First-principles data

At the LDA level, the (100) face of Os2NpSi2 (I4/mmm) (4.1 Å thick film) shows a workfunction of 4.6 eV. According to PBEsol, Ti_V (q = 0) (site 1 of 2) in V5TiSb2 (P-4m2) (32-atom supercell) has an electronic DOS in a window of about ±0.4 eV centered on the Fermi energy of 1.131 states/eV per atom. According to HSEsol, SnAuCu (I4/mmm) has an electronic DOS in a window of about ±0.4 eV centered on the Fermi energy of 0.233 states/eV per atom. According to r2SCAN, V_S (q = 0) (site 1 of 6) in Zn2Hg3CdS6 (P3m1) (pure-element reservoirs, 36-atom supercell) has a defect formation enthalpy ΔH_f of 1.7 eV.